Relaxed structures from a DFT study of interstitial Zn at the Ga core of the perfect 60° dislocation in GaAs (F-43m)

They can include metastable forms and reference structures, such as a clean host or a free molecule. Learned potentials proposed many of the starting structures, and made any amorphous part.

The defect in the perfect supercell (As288Ga288Zn, charge +1, net moment 1 μB), relaxed in r2SCAN:
577
Lattice="20.8284 -19.6372 0 20.8284 19.6372 0 0 0 16.0337" pbc="T T T"
As 20.836 -17.17 0
Ga 23.151 -16.357 0
As 16.2 -13.905 0
As 23.145 -13.905 0
Ga 18.516 -13.088 0
Ga 25.458 -13.091 0
As 11.571 -10.635 0
As 18.513 -10.635 0
As 25.454 -10.637 0
Ga 13.886 -9.816 0
Ga 20.827 -9.818 0
Ga 27.767 -9.822 0.001
As 13.885 -7.363 0
As 20.826 -7.364 0
As 27.761 -7.367 0
Ga 9.259 -6.545 0
Ga 16.199 -6.545 0
Ga 23.138 -6.545 0
Ga 30.07 -6.549 0.001
As 9.259 -4.091 0
As 16.198 -4.092 0
As 23.137 -4.091 0
As 30.052 -4.095 0
As 37.1 -4.066 0.001
Ga 4.638 -3.272 0
Ga 11.573 -3.274 0
Ga 18.512 -3.274 0
Ga 25.447 -3.27 0
Ga 32.332 -3.225 0
As 4.631 -0.819 0
As 11.572 -0.82 0
As 18.513 -0.82 0
As 25.451 -0.817 0
As 32.393 -0.786 0
As 39.359 -0.789 0
Ga 0.022 0.018 0
Ga 6.945 -0.003 0
Ga 13.886 -0.004 0
Ga 20.826 -0.001 0
Ga 27.761 0.006 0.001
Ga 34.712 0.017 0.001
As 6.94 2.45 0
As 13.885 2.451 0
As 20.828 2.453 0
As 27.768 2.458 0
As 34.714 2.466 0
Ga 9.254 3.262 0
Ga 16.201 3.263 0
Ga 23.141 3.272 0
Ga 30.08 3.28 0
Ga 37.032 3.281 0
As 9.248 5.716 0
As 16.202 5.719 0
As 23.143 5.726 0
As 30.084 5.732 0
Ga 11.562 6.519 0
Ga 18.517 6.535 0
Ga 25.457 6.546 0
Ga 32.399 6.55 0
As 11.55 8.976 0
As 18.521 8.993 0
As 25.459 9 0
Ga 13.886 9.689 0
Ga 20.837 9.813 0
Ga 27.773 9.82 0
As 13.886 12.197 0.001
As 20.838 12.269 0
As 27.774 12.274 0
Ga 16.268 13.044 0.001
Ga 23.154 13.092 0
As 23.152 15.546 0
Ga 18.636 16.408 0
Ga 19.678 -16.357 2.006
As 19.672 -13.905 2.005
As 26.611 -13.912 2.005
Ga 15.043 -13.087 2.005
Ga 21.987 -13.089 2.005
As 15.043 -10.635 2.004
As 21.984 -10.636 2.005
As 28.92 -10.644 2.006
Ga 10.415 -9.817 2.004
Ga 17.357 -9.817 2.004
Ga 24.297 -9.819 2.005
As 10.415 -7.363 2.004
As 17.356 -7.363 2.004
As 24.295 -7.364 2.005
As 31.213 -7.377 2.009
Ga 12.729 -6.545 2.004
Ga 19.669 -6.546 2.004
Ga 26.606 -6.545 2.006
As 5.791 -4.091 2.005
As 12.729 -4.092 2.004
As 19.668 -4.092 2.004
As 26.602 -4.091 2.006
Ga 8.105 -3.274 2.005
Ga 15.042 -3.274 2.004
Ga 21.98 -3.273 2.004
Ga 28.907 -3.264 2.012
As 1.165 -0.815 2.006
As 8.101 -0.82 2.005
As 15.042 -0.82 2.004
As 21.982 -0.819 2.004
As 28.92 -0.813 2.006
As 35.875 -0.784 2.009
Ga 3.48 0.002 2.005
Ga 10.416 -0.004 2.005
Ga 17.356 -0.004 2.004
Ga 24.294 0.001 2.005
Ga 31.227 0.017 2.011
Ga 38.201 0.016 2.011
As 17.357 2.45 2.005
As 3.474 2.456 2.005
As 10.414 2.451 2.005
As 24.298 2.455 2.004
As 31.239 2.466 2.006
As 38.19 2.465 2.005
Ga 5.788 3.271 2.005
Ga 12.728 3.264 2.005
Ga 19.671 3.268 2.004
Ga 26.61 3.275 2.005
Ga 33.554 3.281 2.006
As 12.727 5.72 2.006
As 19.673 5.724 2.005
As 26.614 5.729 2.004
As 33.556 5.732 2.004
Ga 8.096 6.538 2.006
Ga 15.047 6.518 2.012
Ga 21.987 6.542 2.004
Ga 28.927 6.55 2.004
As 15.055 8.974 2.023
As 21.99 8.998 2.005
As 28.929 9.002 2.004
Ga 10.405 9.8 2.011
Ga 17.368 9.799 2.007
Ga 24.304 9.818 2.004
As 17.378 12.259 2.027
As 24.305 12.272 2.005
Ga 19.694 13.088 2.007
Ga 26.619 13.092 2.004
As 19.7 15.544 2.022
Ga 22.013 16.369 2.012
Ga 33.523 -6.593 2.06
As 33.526 -4.069 2.057
Ga 35.905 -3.224 2.06
As 20.831 -17.179 4.009
Ga 23.146 -16.363 4.009
As 16.2 -13.905 4.009
As 23.142 -13.909 4.009
Ga 18.515 -13.088 4.009
Ga 25.456 -13.093 4.009
As 11.572 -10.635 4.008
As 18.513 -10.635 4.009
As 25.453 -10.638 4.009
Ga 13.886 -9.816 4.008
Ga 20.827 -9.818 4.009
Ga 27.765 -9.822 4.011
As 13.885 -7.363 4.008
As 20.825 -7.364 4.008
As 27.76 -7.366 4.011
Ga 9.259 -6.545 4.009
Ga 16.199 -6.545 4.008
Ga 23.137 -6.545 4.009
Ga 30.069 -6.549 4.022
As 9.26 -4.092 4.009
As 16.198 -4.092 4.008
As 23.135 -4.091 4.009
As 30.055 -4.093 4.019
As 37.047 -4.096 4.033
Ga 4.642 -3.271 4.012
Ga 11.573 -3.274 4.009
Ga 18.511 -3.274 4.008
Ga 25.445 -3.271 4.011
As 4.633 -0.818 4.01
As 11.572 -0.82 4.009
As 18.513 -0.82 4.008
As 25.452 -0.817 4.009
As 32.392 -0.789 4.018
As 39.349 -0.813 4.012
Ga 0.01 0.005 4.01
Ga 6.947 -0.001 4.009
Ga 13.886 -0.004 4.009
Ga 20.825 -0.001 4.008
Ga 27.762 0.005 4.012
Ga 34.712 0.017 4.022
As 13.886 2.45 4.01
As 6.944 2.454 4.009
As 20.828 2.453 4.008
As 27.768 2.458 4.009
As 34.713 2.466 4.011
Ga 9.258 3.268 4.009
Ga 16.202 3.26 4.012
Ga 23.14 3.272 4.008
Ga 30.079 3.282 4.011
Ga 37.03 3.28 4.011
As 9.256 5.724 4.01
As 16.205 5.714 4.016
As 23.143 5.727 4.009
As 30.084 5.733 4.008
Ga 11.57 6.535 4.01
Ga 18.518 6.536 4.011
Ga 25.457 6.546 4.008
Ga 32.399 6.55 4.009
As 11.569 8.993 4.013
As 18.52 8.993 4.014
As 25.459 9 4.009
Ga 13.884 9.798 4.018
Ga 20.835 9.814 4.01
Ga 27.773 9.821 4.008
As 13.897 12.258 4.033
As 20.838 12.27 4.013
As 27.773 12.274 4.008
Ga 16.207 13.087 4.019
Ga 23.154 13.091 4.011
As 23.158 15.545 4.016
Ga 18.534 16.374 4.017
Ga 32.339 -3.23 4.096
Ga 19.674 -16.36 6.013
As 19.671 -13.908 6.013
As 26.613 -13.911 6.013
Ga 15.043 -13.087 6.013
Ga 21.985 -13.091 6.013
As 15.042 -10.634 6.013
As 21.983 -10.637 6.013
As 28.925 -10.64 6.014
Ga 10.415 -9.817 6.012
Ga 17.356 -9.816 6.013
Ga 24.296 -9.819 6.013
As 10.416 -7.363 6.012
As 17.355 -7.363 6.013
As 24.293 -7.365 6.014
As 31.237 -7.368 6.016
Ga 12.73 -6.545 6.013
Ga 19.668 -6.546 6.012
Ga 26.603 -6.546 6.016
Ga 33.547 -6.55 6.024
As 5.794 -4.091 6.015
As 12.73 -4.092 6.013
As 19.666 -4.092 6.012
As 26.597 -4.092 6.017
As 33.561 -4.093 6.028
Ga 8.107 -3.273 6.014
Ga 15.043 -3.274 6.013
Ga 21.977 -3.272 6.012
Ga 28.904 -3.268 6.024
Ga 35.872 -3.262 6.025
As 1.162 -0.817 6.014
As 8.102 -0.819 6.013
As 15.043 -0.821 6.013
As 21.982 -0.819 6.012
As 28.922 -0.814 6.015
As 35.874 -0.812 6.016
Ga 3.478 0.002 6.013
Ga 10.416 -0.003 6.013
Ga 17.357 -0.006 6.014
Ga 24.294 0.002 6.013
Ga 31.229 0.02 6.023
Ga 38.19 0.008 6.016
As 17.359 2.448 6.015
As 3.473 2.455 6.013
As 10.415 2.452 6.013
As 24.297 2.455 6.012
As 31.238 2.47 6.016
As 38.187 2.459 6.013
Ga 5.788 3.272 6.013
Ga 12.729 3.267 6.013
Ga 19.672 3.268 6.013
Ga 26.61 3.276 6.013
Ga 33.554 3.282 6.016
As 12.729 5.723 6.014
As 19.674 5.723 6.015
As 26.614 5.729 6.012
As 33.556 5.734 6.013
Ga 8.098 6.542 6.014
Ga 15.043 6.534 6.015
Ga 21.988 6.543 6.013
Ga 28.926 6.552 6.012
As 15.047 8.991 6.018
As 21.99 8.998 6.014
As 28.929 9.004 6.012
Ga 10.409 9.812 6.016
Ga 17.36 9.812 6.014
Ga 24.304 9.817 6.013
As 17.364 12.269 6.018
As 24.306 12.272 6.015
Ga 19.68 13.091 6.014
Ga 26.62 13.092 6.013
As 19.682 15.546 6.017
Ga 21.998 16.367 6.015
As 20.831 -17.18 8.017
Ga 23.146 -16.363 8.017
As 16.2 -13.906 8.017
As 23.142 -13.909 8.017
Ga 18.514 -13.089 8.017
Ga 25.456 -13.093 8.017
As 11.571 -10.633 8.017
As 18.513 -10.636 8.017
As 25.454 -10.638 8.017
Ga 13.886 -9.816 8.017
Ga 20.826 -9.818 8.017
Ga 27.766 -9.821 8.017
As 13.886 -7.363 8.017
As 20.824 -7.365 8.017
As 27.765 -7.366 8.017
Ga 9.261 -6.546 8.017
Ga 16.199 -6.545 8.017
Ga 23.135 -6.546 8.017
Ga 30.075 -6.545 8.017
As 9.262 -4.092 8.017
As 16.199 -4.092 8.017
As 23.13 -4.092 8.017
As 30.077 -4.09 8.017
As 37.034 -4.091 8.017
Ga 4.637 -3.271 8.017
Ga 11.575 -3.274 8.017
Ga 18.512 -3.276 8.017
Ga 25.438 -3.27 8.017
Ga 32.388 -3.265 8.015
As 4.632 -0.818 8.017
As 11.573 -0.82 8.017
As 18.514 -0.822 8.017
As 25.45 -0.817 8.017
As 32.396 -0.812 8.017
As 39.347 -0.815 8.017
Ga 0.006 0.004 8.017
Ga 6.947 -0.001 8.017
Ga 13.887 -0.004 8.017
Ga 20.826 -0.002 8.017
Ga 27.761 0.006 8.017
Ga 34.71 0.01 8.017
As 6.944 2.454 8.017
As 13.886 2.451 8.017
As 20.829 2.452 8.017
As 27.767 2.459 8.017
As 34.714 2.461 8.017
Ga 9.258 3.269 8.017
Ga 16.201 3.265 8.017
Ga 23.141 3.272 8.017
Ga 30.077 3.288 8.016
Ga 37.029 3.279 8.017
As 9.256 5.725 8.017
As 16.203 5.72 8.017
As 23.144 5.726 8.017
As 30.082 5.738 8.017
Ga 11.57 6.539 8.017
Ga 18.516 6.54 8.017
Ga 25.458 6.546 8.017
Ga 32.398 6.552 8.017
As 11.57 8.996 8.017
As 18.518 8.996 8.017
As 25.46 8.999 8.017
Ga 13.884 9.811 8.017
Ga 20.833 9.815 8.017
Ga 27.773 9.82 8.017
As 13.888 12.268 8.017
As 20.834 12.271 8.017
As 27.775 12.274 8.017
Ga 16.201 13.091 8.018
Ga 23.15 13.091 8.017
As 23.151 15.546 8.017
Ga 18.522 16.369 8.017
Ga 19.674 -16.36 10.02
As 19.671 -13.907 10.021
As 26.613 -13.911 10.021
Ga 15.043 -13.087 10.02
Ga 21.986 -13.091 10.021
As 15.043 -10.634 10.021
As 21.983 -10.637 10.021
As 28.925 -10.64 10.021
Ga 10.415 -9.816 10.021
Ga 17.356 -9.816 10.021
Ga 24.296 -9.82 10.021
As 10.416 -7.363 10.022
As 17.355 -7.363 10.021
As 24.293 -7.365 10.02
As 31.237 -7.368 10.018
Ga 33.547 -6.55 10.01
Ga 12.73 -6.545 10.021
Ga 19.669 -6.546 10.022
Ga 26.603 -6.546 10.018
As 5.794 -4.091 10.019
As 12.73 -4.092 10.021
As 19.667 -4.092 10.022
As 26.596 -4.092 10.017
As 33.561 -4.094 10.003
Ga 8.107 -3.273 10.02
Ga 15.043 -3.274 10.021
Ga 21.978 -3.272 10.022
Ga 28.903 -3.267 10.009
Ga 35.873 -3.262 10.01
As 1.162 -0.817 10.02
As 8.102 -0.819 10.021
As 15.043 -0.821 10.021
As 21.982 -0.819 10.022
As 28.921 -0.814 10.019
As 35.874 -0.811 10.018
Ga 3.477 0.002 10.021
Ga 10.416 -0.003 10.021
Ga 17.357 -0.006 10.02
Ga 24.294 0.002 10.021
Ga 31.228 0.021 10.009
Ga 38.191 0.008 10.018
As 17.359 2.448 10.019
As 3.473 2.455 10.021
As 10.415 2.452 10.021
As 24.298 2.455 10.022
As 31.237 2.47 10.017
As 38.187 2.46 10.02
Ga 5.788 3.272 10.021
Ga 12.729 3.267 10.021
Ga 19.671 3.268 10.021
Ga 26.61 3.276 10.021
Ga 33.554 3.282 10.018
As 12.729 5.723 10.02
As 19.674 5.723 10.02
As 26.614 5.729 10.022
As 33.556 5.734 10.02
Ga 8.098 6.542 10.021
Ga 15.043 6.534 10.019
Ga 21.988 6.543 10.021
Ga 28.926 6.551 10.022
As 15.047 8.991 10.017
As 21.99 8.998 10.02
As 28.929 9.004 10.022
Ga 10.409 9.812 10.018
Ga 17.36 9.812 10.02
Ga 24.304 9.817 10.021
As 17.364 12.269 10.017
As 24.306 12.272 10.02
Ga 19.68 13.091 10.02
Ga 26.62 13.092 10.021
As 19.682 15.546 10.017
Ga 21.998 16.367 10.019
Ga 32.335 -3.227 11.93
As 20.831 -17.179 12.024
Ga 23.146 -16.363 12.025
As 16.2 -13.905 12.025
As 23.142 -13.909 12.025
Ga 18.515 -13.088 12.025
Ga 25.456 -13.093 12.025
As 11.572 -10.635 12.025
As 18.513 -10.635 12.025
As 25.453 -10.638 12.025
Ga 13.886 -9.816 12.025
Ga 20.827 -9.818 12.025
Ga 27.765 -9.822 12.023
As 13.886 -7.363 12.026
As 20.826 -7.364 12.026
As 27.76 -7.366 12.023
Ga 9.259 -6.545 12.025
Ga 16.199 -6.545 12.025
Ga 23.138 -6.545 12.025
Ga 30.069 -6.549 12.012
As 9.26 -4.092 12.025
As 16.198 -4.092 12.026
As 23.136 -4.091 12.025
As 30.053 -4.093 12.015
As 37.047 -4.096 12.002
Ga 4.642 -3.271 12.023
Ga 11.573 -3.274 12.025
Ga 18.511 -3.274 12.026
Ga 25.445 -3.27 12.023
As 4.633 -0.818 12.024
As 11.572 -0.82 12.025
As 18.513 -0.82 12.026
As 25.452 -0.817 12.025
As 32.391 -0.787 12.014
As 39.349 -0.813 12.021
Ga 0.01 0.006 12.024
Ga 6.947 -0.001 12.025
Ga 13.886 -0.004 12.025
Ga 20.825 -0.001 12.025
Ga 27.762 0.005 12.022
Ga 34.712 0.017 12.012
As 6.944 2.454 12.025
As 13.886 2.45 12.024
As 20.828 2.453 12.025
As 27.768 2.458 12.025
As 34.713 2.466 12.023
Ga 9.258 3.268 12.025
Ga 16.202 3.26 12.022
Ga 23.141 3.272 12.025
Ga 30.079 3.282 12.023
Ga 37.03 3.281 12.023
As 9.256 5.724 12.025
As 16.205 5.714 12.019
As 23.144 5.726 12.025
As 30.084 5.733 12.025
Ga 11.57 6.535 12.024
Ga 18.518 6.536 12.024
Ga 25.457 6.546 12.026
Ga 32.399 6.55 12.025
As 11.569 8.993 12.022
As 18.521 8.992 12.021
As 25.459 9 12.025
Ga 13.883 9.798 12.017
Ga 20.835 9.814 12.024
Ga 27.773 9.821 12.026
As 13.897 12.258 12.002
As 20.838 12.27 12.021
As 27.774 12.274 12.025
Ga 16.208 13.087 12.017
Ga 23.154 13.091 12.024
As 23.158 15.545 12.019
Ga 18.534 16.374 12.017
Ga 19.678 -16.357 14.028
As 19.672 -13.905 14.029
As 26.612 -13.912 14.029
Ga 15.043 -13.087 14.029
Ga 21.987 -13.089 14.029
As 15.043 -10.634 14.03
As 21.984 -10.636 14.03
As 28.921 -10.643 14.029
Ga 10.415 -9.817 14.03
Ga 17.357 -9.817 14.03
Ga 24.297 -9.819 14.029
As 10.415 -7.363 14.03
As 17.356 -7.363 14.03
As 24.295 -7.364 14.029
As 31.212 -7.377 14.026
Ga 33.522 -6.593 13.974
Ga 12.729 -6.545 14.03
Ga 19.669 -6.546 14.03
Ga 26.606 -6.545 14.028
As 5.791 -4.091 14.029
As 12.729 -4.092 14.03
As 19.668 -4.092 14.03
As 26.602 -4.091 14.028
As 33.522 -4.065 13.971
Ga 8.104 -3.273 14.03
Ga 15.042 -3.274 14.03
Ga 21.98 -3.273 14.03
Ga 28.907 -3.263 14.023
Ga 35.905 -3.224 13.974
As 1.165 -0.815 14.028
As 8.101 -0.82 14.03
As 15.042 -0.82 14.03
As 21.983 -0.819 14.03
As 28.92 -0.813 14.029
As 35.874 -0.785 14.026
Ga 3.48 0.003 14.029
Ga 10.416 -0.004 14.029
Ga 17.356 -0.004 14.03
Ga 24.294 0.001 14.029
Ga 31.227 0.017 14.023
Ga 38.201 0.016 14.023
As 3.474 2.456 14.029
As 10.414 2.451 14.029
As 17.358 2.45 14.029
As 24.298 2.455 14.03
As 31.239 2.466 14.028
As 38.19 2.465 14.028
Ga 5.788 3.271 14.029
Ga 12.728 3.264 14.029
Ga 19.671 3.268 14.03
Ga 26.61 3.275 14.029
Ga 33.554 3.281 14.028
As 12.727 5.719 14.028
As 19.673 5.724 14.029
As 26.614 5.729 14.03
As 33.557 5.732 14.029
Ga 8.096 6.538 14.028
Ga 15.047 6.518 14.023
Ga 21.987 6.542 14.03
Ga 28.927 6.55 14.029
As 15.055 8.974 14.012
As 21.99 8.998 14.029
As 28.929 9.002 14.03
Ga 10.405 9.8 14.023
Ga 17.369 9.799 14.027
Ga 24.304 9.818 14.03
As 17.378 12.259 14.009
As 24.305 12.272 14.029
Ga 19.694 13.088 14.027
Ga 26.619 13.092 14.03
As 19.7 15.544 14.012
Ga 22.014 16.369 14.023
Zn 34.72 -4.914 16.025
